Simulation summary

[GGA-PBEsol] cubic Mn2CoAl (F-43m), Pd replacing Al (Pd_Al), 1 out of 8 (remark: doubtful: the moment doesn't fit the electron count, so bands are partly filled on this k-mesh): M_tot per cell = 14.24 μ_B, largest local spin magnetic moment μ_spin = 2.496 μ_B
[HSE] Ag2GeS3 (Cm), Be substituting for Ge, 1 in 6 (remark: doubtful): M_tot per cell = 2 μ_B
[BEEF-vdW] monoclinic indium germanate, Cr replacing Ge (Cr_Ge), 1 out of 8: M_tot per cell = 1.999 μ_B, largest local spin magnetic moment μ_spin = 1.803 μ_B
[r²SCAN] SnGe5 (P63mc), P substituting for Ge (site 4 of 5), 1 in 40 (remark: doubtful: the moment doesn't fit the electron count, so bands are partly filled on this k-mesh): M_tot per cell = 0.762 μ_B, largest local spin magnetic moment μ_spin = 0.068 μ_B
[GGA-PBEsol] scandium aluminate perovskite, Ta replacing Al (Ta_Al), 12.5% Ta-doped: M_tot per cell = 2 μ_B, largest local spin magnetic moment μ_spin = 0.558 μ_B
[r²SCAN] Ca2Ga2O5 (Ima2), Co substituting for Ga (4-fold site), 12.5% Co: M_tot per cell = 4 μ_B, largest local spin magnetic moment μ_spin = 2.811 μ_B
[GGA-PBEsol] trigonal ordered Mg0.25Cd0.5Hg0.25S (P3m1), neutral missing Mg atom (v_Mg), calculated in a cell of 32 atoms (remark: doubtful: the moment doesn't fit the electron count, so bands are partly filled on this k-mesh): M_tot per cell = 1.447 μ_B, largest local spin magnetic moment μ_spin = 0.199 μ_B
[r²SCAN] zinc-blende cadmium telluride (F-43m), W replacing Cd (W_Cd), 1 out of 16 (remark: doubtful): M_tot per cell = 0.208 μ_B, largest local spin magnetic moment μ_spin = 0.145 μ_B
[GGA-PBEsol] zinc-blende indium arsenide (F-43m), Mn replacing In (Mn_In), 6.25% Mn-doped (remark: doubtful): M_tot per cell = 3.996 μ_B
[TASK] ZrMo2O8 (P-3m1), Zn substituting for Mo, 16.7% Zn: M_tot per cell = 3.998 μ_B, largest local spin magnetic moment μ_spin = 1.565 μ_B
[DFT-LDA] trigonal ordered Ga0.5Al0.5Te0.125Se0.875 (P3m1), Zn replacing Ga (Zn_Ga) (site 2 of 4), 1 out of 16 (remark: doubtful): M_tot per cell = 0.476 μ_B, largest local spin magnetic moment μ_spin = 0.071 μ_B
[HSE] double perovskite SFRO (I4/m), Ba replacing Sr (Ba_Sr), 1 out of 6 (remark: doubtful): M_tot per cell = 9 μ_B, largest local spin magnetic moment μ_spin = 4.100 μ_B
[GGA-PBEsol] cubic silver tetracyanoborate (P-43m), Pt replacing B (Pt_B), 1 out of 4: M_tot per cell = 1 μ_B, largest local spin magnetic moment μ_spin = 0.126 μ_B
[optPBE-vdW] ilmenite nickel titanate (R-3), Ag replacing Ni (Ag_Ni), 1 out of 8 (remark: not the ground state): M_tot per cell = 13 μ_B, largest local spin magnetic moment μ_spin = 1.517 μ_B
[r²SCAN] Y2MnS4 (I41/amd), In substituting for Y, 1 in 8: M_tot per cell = 20 μ_B, largest local spin magnetic moment μ_spin = 4.430 μ_B
[DD-r2SCANH] KInSbH (R3m), neutral Sb vacancy, 52-atom cell (remark: doubtful): M_tot per cell = 1 μ_B